Simulation summary

[r²SCAN] TaNb2Ge6 (C222), slab: large (remark: −0.40 eV on another face): E_ads(H) from r2SCAN = -0.14 eV
[r²SCAN] Hf2Zn2GeSi (I4mm) (remark: −0.50 eV and −0.05 eV on other faces): E_ads(H) from r2SCAN = -0.04 eV
[r²SCAN] Co2BeZn (No. 123), (001) slab, slab: large: E_ads(H) from r2SCAN = -0.68 eV
[r²SCAN] Ni8Cu3In4Sn4 (No. 38), slab: large: E_ads(H) from r2SCAN = -0.65 eV, r2SCAN adsorption energy of H relative to that of CH3 = -1.38 eV
[r²SCAN] Pd15B2 (No. 143), (0001) slab, slab: large: E_ads(H) from r2SCAN = -0.70 eV, E_ads(O) from r2SCAN = 0.99 eV, E_ads(H) − E_ads(O) (r2SCAN) = -1.70 eV
[r²SCAN] Mn2Ge (No. 194), (11-20) slab, slab: large: E_ads(H) from r2SCAN = -0.50 eV, E_ads(Cl) from r2SCAN = -1.77 eV, E_ads(H) − E_ads(Cl) (r2SCAN) = 1.27 eV
[r²SCAN] Zr8O3N6 (No. 166), (0001) slab, slab: large: E_ads(H) from r2SCAN = 1.09 eV
[r²SCAN] orthorhombic TiNiSi (No. 62), slab: large: E_ads(H) from r2SCAN = -1.02 eV
[r²SCAN] MoAs2S (No. 2), (001) slab, slab: large (remark: relaxed again to a volume 9% larger than its try's): E_ads(H) from r2SCAN = 0.18 eV, DFT-r2SCAN OH adsorption energy = 0.47 eV, r2SCAN adsorption energy of H relative to that of OH = -0.28 eV
[r²SCAN] Sr3Au4Al4 (No. 217), (110) slab: E_ads(H) from r2SCAN = -0.56 eV, DFT-r2SCAN CO adsorption energy = -1.31 eV, r2SCAN adsorption energy of H relative to that of CO = 0.75 eV
[r²SCAN] Ti2ZnSb3 (C2/m), (201) surface: E_ads(H) from r2SCAN = -0.33 eV, DFT-r2SCAN CH3 adsorption energy = 0.55 eV, r2SCAN adsorption energy of H relative to that of CH3 = -0.88 eV
[r²SCAN] Ta3Au2N2 (P63/mmc), (0001) surface, slab: large: E_ads(H) from r2SCAN = -0.24 eV
[r²SCAN] CoTi2Se4 (No. 12), (100) slab, slab: large: E_ads(H) from r2SCAN = 0.18 eV, DFT-r2SCAN OH adsorption energy = -0.42 eV, r2SCAN adsorption energy of H relative to that of OH = 0.59 eV
[r²SCAN] Ti3C2N (P4/nmm), (001) surface, slab: large: E_ads(H) from r2SCAN = 0.59 eV
[r²SCAN] Li3Fe3Ga2Se8 (No. 81), (102) slab, slab: large: E_ads(H) from r2SCAN = 0.61 eV, DFT-r2SCAN CO adsorption energy = -0.25 eV, r2SCAN adsorption energy of H relative to that of CO = 0.86 eV
[r²SCAN] Rb2Cu5Te5 (Cmcm), slab: large: E_ads(H) from r2SCAN = 0.14 eV
[r²SCAN] PtAu2 (No. 164), (0001) slab, slab: large: E_ads(H) from r2SCAN = 0.10 eV, DFT-r2SCAN OOH adsorption energy = 4.58 eV, r2SCAN adsorption energy of H relative to that of OOH = -4.48 eV
[r²SCAN] MoSb2S (No. 2), (101) slab, slab: large: E_ads(H) from r2SCAN = -0.15 eV, DFT-r2SCAN OH adsorption energy = -0.09 eV, r2SCAN adsorption energy of H relative to that of OH = -0.06 eV
[r²SCAN] TiNbWBi (No. 129), (001) slab, slab: large: E_ads(H) from r2SCAN = 0.75 eV
[r²SCAN] Sm3Pd3Ga8 (No. 71), (123) slab: E_ads(H) from r2SCAN = -0.51 eV
[r²SCAN] RhCdSn (F-43m), (111) surface: E_ads(H) from r2SCAN = -0.31 eV, E_ads(S) from r2SCAN = -0.80 eV, E_ads(H) − E_ads(S) (r2SCAN) = 0.50 eV
[r²SCAN] Ti9O2N4 (No. 165), (11-23) slab: E_ads(H) from r2SCAN = -1.19 eV
[r²SCAN] Ni2RuAl2Te (No. 129), (001) slab, slab: large: E_ads(H) from r2SCAN = 0.10 eV, DFT-r2SCAN OOH adsorption energy = 4.76 eV, r2SCAN adsorption energy of H relative to that of OOH = -4.66 eV
[r²SCAN] GdCu5In (No. 166), (0001) slab: E_ads(H) from r2SCAN = -0.61 eV, DFT-r2SCAN CO adsorption energy = -1.69 eV, r2SCAN adsorption energy of H relative to that of CO = 1.08 eV